Computed values

Task: estimate the r²SCAN result for S_Si substitutional defect at the Si(001)-SiO<sub>2</sub> interface, rough-interface model (1.69×10¹⁴ per cm²) (remark: another sort of site lies lower; energies inside the oxide are probably several eV too high; a lone dopant may differ; an idealized interface; this method failed its lab check).
Answer: energy relative to the main interface site (in place of Si, in the interior of Si) 1.31 eV, energy relative to the main interface site (in place of Si, in the third atomic layer of Si) 1.11 eV, energy relative to the main interface site (in place of Si, in the first atomic layer of Si) 2.45 eV, energy relative to the main interface site (in place of Si, in the second atomic layer of Si) 0.00 eV, energy relative to the main interface site (in place of O, in the interface) -1.47 eV and energy relative to the main interface site (in place of O, in the interior of SiO2) -0.98 eV

Task: estimate the r²SCAN result for NiSi(010)/Si(001) interface with Er substituted for Ni (1.69×10¹⁴ per cm²) (remark: another sort of site lies lower; a lone dopant may differ; an idealized interface; this method failed its lab check).
Answer: energy relative to the main interface site (as an interstitial, in the interior of Si) 3.13 eV, energy relative to the main interface site (in place of Si, in the second atomic layer of NiSi) -0.54 eV, energy relative to the main interface site (in place of Ni, in the second atomic layer of NiSi) 0.00 eV, energy relative to the main interface site (in place of Ni, in the third atomic layer of NiSi) 1.06 eV, energy relative to the main interface site (in place of Si, in the third atomic layer of NiSi) -0.66 eV and energy relative to the main interface site (in place of Ni, in the interior of NiSi) 2.06 eV

Q: What does HSE give for the hydrogen interstitial at the interface between Al<sub>0.5</sub>Ga<sub>0.5</sub>As and the GaAs(001) substrate (1.56×10¹⁴ per cm²)?
A: The energy relative to the main interface site (as an interstitial, in the interior of GaAs) is 0.07 eV, the energy relative to the main interface site (as an interstitial, in the interface) is 0.00 eV and the energy relative to the main interface site (as an interstitial, in the interior of Al0.5Ga0.5As) is -0.07 eV.

Q: What does r²SCAN give for the Si<sub>0.5</sub>Ge<sub>0.5</sub>/Si(001) heterojunction with Se on an interfacial Ge or Si site (1.69×10¹⁴ per cm²) (remark: the alloy is an ordered stand-in)?
A: The energy relative to the main interface site (in place of Si, in the interior of Si0.5Ge0.5) is 0.14 eV and the energy relative to the main interface site (in place of Ge, in the interior of Si0.5Ge0.5) is 0.05 eV.

Q: What does HSE give for Te-doped TiSi(101)/Si(001) interface (Te on Si site) (1.69×10¹⁴ per cm²) (remark: a nearly equal site gives another shift; a lone dopant may differ; an idealized interface; the same calculation in r2SCAN failed its lab check)?
A: The energy relative to the main interface site (in place of Si, in the interior of Si) is 1.41 eV, the energy relative to the main interface site (in place of Si, in the third atomic layer of Si) is 0.74 eV, the energy relative to the main interface site (in place of Si, in the second atomic layer of Si) is 0.19 eV, the energy relative to the main interface site (in place of Si, in the first atomic layer of TiSi) is 0.00 eV and the energy relative to the main interface site (in place of Si, in the interior of TiSi) is 1.61 eV.

Q: What does r²SCAN give for Ge-doped TiSi(101)/Si(001) interface (Ge on Si site) (1.69×10¹⁴ per cm²) (remark: an idealized interface; this method failed its lab check)?
A: The energy relative to the main interface site (in place of Si, in the interior of Si) is 0.05 eV, the energy relative to the main interface site (in place of Si, in the seventh atomic layer of Si) is 0.04 eV, the energy relative to the main interface site (in place of Si, in the third atomic layer of Si) is 0.03 eV, the energy relative to the main interface site (in place of Si, in the second atomic layer of Si) is 0.01 eV, the energy relative to the main interface site (in place of Si, in the first atomic layer of Si) is 0.11 eV and the energy relative to the main interface site (in place of Si, in the first atomic layer of TiSi) is 0.00 eV.

Q: What does r²SCAN give for Mo substituting for Co at the CoSi<sub>2</sub>(110)/Si(110) interface (1.59×10¹⁴ per cm²) (remark: another sort of site lies lower; the contact is strongly strained; an idealized interface; this method failed its lab check)?
A: The energy relative to the main interface site (as an interstitial, in the interior of Si) is 1.68 eV, the energy relative to the main interface site (in place of Co, in the first atomic layer of CoSi2) is 0.00 eV, the energy relative to the main interface site (as an interstitial, in the interface) is -0.78 eV, the energy relative to the main interface site (in place of Co, in the second atomic layer of CoSi2) is 0.32 eV, the energy relative to the main interface site (in place of Co, in the interior of CoSi2) is 0.26 eV and the energy relative to the main interface site (as an interstitial, in the interior of CoSi2) is -0.47 eV.

Task: estimate the r²SCAN result for NiAl(001)/GaAs(001) interface with Si substituted for Ga (1.56×10¹⁴ per cm²) (remark: a lone dopant may differ; an idealized interface; this method failed its lab check on Si and Ge).
Answer: energy relative to the main interface site (in place of Ga, in the interior of GaAs) 0.76 eV, energy relative to the main interface site (in place of Ga, in the sixth atomic layer of GaAs) 0.53 eV, energy relative to the main interface site (in place of Ga, in the fourth atomic layer of GaAs) 0.29 eV and energy relative to the main interface site (in place of Ga, in the second atomic layer of GaAs) 0.00 eV

Task: estimate the HSE result for Bi-doped WSi<sub>2</sub>(110)/Si(111) interface (Bi on Si site) (1.95×10¹⁴ per cm²) (remark: the contact is strongly strained; a lone dopant may differ; an idealized interface; the same calculation in r2SCAN failed its lab check).
Answer: energy relative to the main interface site (in place of Si, in the interior of Si) 1.04 eV, energy relative to the main interface site (in place of Si, in the third atomic layer of Si) 0.35 eV, energy relative to the main interface site (in place of Si, in the second atomic layer of Si) 0.20 eV, energy relative to the main interface site (in place of Si, in the first atomic layer of Si) 0.00 eV and energy relative to the main interface site (in place of Si, in the interior of WSi2) 4.46 eV

Q: What does HSE give for C segregated at the SiO<sub>2</sub>/Si(111) interface on the Si site, abrupt interface model (1.95×10¹⁴ per cm²) (remark: energies inside the oxide are probably several eV too high; an idealized interface; this method failed its lab check)?
A: The energy relative to the main interface site (in place of Si, in the interior of Si) is 0.88 eV, the energy relative to the main interface site (in place of Si, in the second atomic layer of Si) is 0.00 eV and the energy relative to the main interface site (in place of Si, in the interior of SiO2) is 5.10 eV.

Task: estimate the HSE result for Nb in place of Ni at the interface of NiSi(010) on Si(001) (1.69×10¹⁴ per cm²) (remark: a lone dopant may differ; an idealized interface; the same calculation in r2SCAN failed its lab check).
Answer: energy relative to the main interface site (in place of Ni, in the second atomic layer of NiSi) 0.00 eV and energy relative to the main interface site (in place of Ni, in the interior of NiSi) 1.08 eV

Q: What does r²SCAN give for Si in place of Ge at the interface of Al(001) on Ge(001) (1.55×10¹⁴ per cm²) (remark: an idealized interface; this method failed its lab check)?
A: The energy relative to the main interface site (in place of Ge, in the interior of Ge) is -0.02 eV, the energy relative to the main interface site (in place of Ge, in the sixth atomic layer of Ge) is -0.02 eV, the energy relative to the main interface site (in place of Ge, in the third atomic layer of Ge) is 0.00 eV, the energy relative to the main interface site (in place of Ge, in the second atomic layer of Ge) is 0.06 eV, the energy relative to the main interface site (in place of Ge, in the first atomic layer of Ge) is 0.02 eV and the energy relative to the main interface site (in place of Al, in the interior of Al) is 0.53 eV.

Task: estimate the r²SCAN result for As_Si at the A-type CoSi<sub>2</sub>/Si(111) interface (1.95×10¹⁴ per cm²) (remark: the contact is strongly strained; an idealized interface; this method failed its lab check).
Answer: energy relative to the main interface site (in place of Si, in the interior of Si) 0.30 eV, energy relative to the main interface site (in place of Si, in the sixth atomic layer of Si) 0.23 eV, energy relative to the main interface site (in place of Si, in the third atomic layer of Si) 0.06 eV, energy relative to the main interface site (in place of Si, in the second atomic layer of Si) 0.00 eV, energy relative to the main interface site (in place of Si, in the first atomic layer of Si) 0.09 eV and energy relative to the main interface site (in place of Si, in the first atomic layer of CoSi2) 0.67 eV

Q: What does HSE give for silicon substituting for gallium at the Au(001)/β-Ga<sub>2</sub>O<sub>3</sub>(100) interface (2.83×10¹⁴ per cm²) (remark: a lone dopant may differ; an idealized interface; the same calculation in r2SCAN failed its lab check on Si and Ge)?
A: The energy relative to the main interface site (in place of Ga, in the interior of β-Ga2O3) is 0.59 eV, the energy relative to the main interface site (in place of Ga, in the fourth atomic layer of β-Ga2O3) is -0.03 eV and the energy relative to the main interface site (in place of Ga, in the second atomic layer of β-Ga2O3) is 0.00 eV.

Q: What does r²SCAN give for Te-for-Ge/Si substitution at the PtSi(110)/Si<sub>0.5</sub>Ge<sub>0.5</sub>(111) heterointerface (1.25×10¹⁴ per cm²) (remark: a nearly equal site gives another shift; a lone dopant may differ; an idealized interface; this method failed its lab check)?
A: The energy relative to the main interface site (in place of Ge, in the interior of Si0.5Ge0.5) is 1.85 eV, the energy relative to the main interface site (in place of Si, in the sixth atomic layer of Si0.5Ge0.5) is 1.65 eV, the energy relative to the main interface site (in place of Si, in the third atomic layer of Si0.5Ge0.5) is 0.71 eV, the energy relative to the main interface site (in place of Si, in the first atomic layer of Si0.5Ge0.5) is 0.20 eV, the energy relative to the main interface site (in place of Ge, in the first atomic layer of Si0.5Ge0.5) is 0.00 eV and the energy relative to the main interface site (in place of Si, in the first atomic layer of PtSi) is 0.17 eV.

Q: What does r²SCAN give for Se_As at the Al<sub>0.25</sub>Ga<sub>0.75</sub>As/GaAs(001) interface (1.56×10¹⁴ per cm²)?
A: The energy relative to the main interface site (in place of As, in the interior of GaAs) is 0.04 eV, the energy relative to the main interface site (in place of As, in the eighth atomic layer of GaAs) is 0.04 eV, the energy relative to the main interface site (in place of As, in the fourth atomic layer of GaAs) is 0.04 eV, the energy relative to the main interface site (in place of As, in the second atomic layer of GaAs) is 0.04 eV, the energy relative to the main interface site (in place of As, in the first atomic layer of Al0.25Ga0.75As) is 0.00 eV and the energy relative to the main interface site (in place of As, in the interior of Al0.25Ga0.75As) is 0.00 eV.

Q: What does HSE give for As substituting for Ge or Si at the C49-TiSi<sub>2</sub>(010)/Si<sub>0.5</sub>Ge<sub>0.5</sub>(001) interface (1.62×10¹⁴ per cm²) (remark: an idealized interface; the same calculation in r2SCAN failed its lab check)?
A: The energy relative to the main interface site (in place of Ge, in the interior of Si0.5Ge0.5) is 1.57 eV, the energy relative to the main interface site (in place of Si, in the third atomic layer of Si0.5Ge0.5) is 1.04 eV, the energy relative to the main interface site (in place of Si, in the first atomic layer of C49-TiSi2) is 0.00 eV and the energy relative to the main interface site (in place of Si, in the interior of C49-TiSi2) is 1.36 eV.

Q: What does HSE give for Se_Si at the TiN(001)/Si(001) interface (1.35×10¹⁴ per cm²) (remark: a lone dopant may differ; an idealized interface; the same calculation in r2SCAN failed its lab check)?
A: The energy relative to the main interface site (in place of Si, in the interior of Si) is 3.16 eV, the energy relative to the main interface site (in place of Si, in the third atomic layer of Si) is 1.74 eV and the energy relative to the main interface site (in place of Si, in the first atomic layer of Si) is 0.00 eV.

Q: What does r²SCAN give for 4H-SiC(0001) contacted by Ti(0001), with chlorine in an interstitial site at the interface (3.05×10¹⁴ per cm²) (remark: the contact is strongly strained; a lone dopant may differ; an idealized interface; this method failed its lab check on Si and Ge)?
A: The energy relative to the main interface site (as an interstitial, in the interior of 4H-SiC) is 10.21 eV, the energy relative to the main interface site (as an interstitial, in the interface) is 0.00 eV and the energy relative to the main interface site (as an interstitial, in the interior of Ti) is 0.21 eV.

Task: estimate the r²SCAN result for In_Si at the A-type NiSi<sub>2</sub>/Si(111) interface (1.95×10¹⁴ per cm²) (remark: an idealized interface; this method failed its lab check).
Answer: energy relative to the main interface site (in place of Si, in the interior of NiSi2) 0.07 eV

Q: What does HSE give for the GaP/Si(001) heterojunction with Cl incorporated interstitially at the interface (1.69×10¹⁴ per cm²)?
A: The energy relative to the main interface site (as an interstitial, in the interior of Si) is 0.05 eV, the energy relative to the main interface site (as an interstitial, in the interface) is 0.00 eV and the energy relative to the main interface site (as an interstitial, in the interior of GaP) is 0.69 eV.

Task: estimate the r²SCAN result for H_i at the Pd(001)/GaN(0001) interface (1.42×10¹⁴ per cm²) (remark: a lone dopant may differ; an idealized interface; this method failed its lab check on Si and Ge).
Answer: energy relative to the main interface site (as an interstitial, in the interior of GaN) 2.50 eV, energy relative to the main interface site (as an interstitial, in the interface) 0.00 eV and energy relative to the main interface site (as an interstitial, in the interior of Pd) 0.13 eV

Q: What does r²SCAN give for Pt(001)/GaAs(001) interface with Sb on the As site (1.56×10¹⁴ per cm²) (remark: an idealized interface; this method failed its lab check on Si and Ge)?
A: The energy relative to the main interface site (in place of As, in the interior of GaAs) is 0.33 eV, the energy relative to the main interface site (in place of As, in the eighth atomic layer of GaAs) is 0.33 eV, the energy relative to the main interface site (in place of As, in the fourth atomic layer of GaAs) is 0.29 eV and the energy relative to the main interface site (in place of As, in the second atomic layer of GaAs) is 0.00 eV.

Q: What does HSE give for As in place of Si at the interface of SiO2 on Si(110), abrupt model (1.59×10¹⁴ per cm²) (remark: a nearly equal site gives another shift; energies inside the oxide are probably several eV too high; an idealized interface; this method failed its lab check)?
A: The energy relative to the main interface site (in place of Si, in the interior of Si) is -0.03 eV, the energy relative to the main interface site (in place of Si, in the second atomic layer of Si) is 0.00 eV and the energy relative to the main interface site (in place of Si, in the interior of SiO2) is 6.16 eV.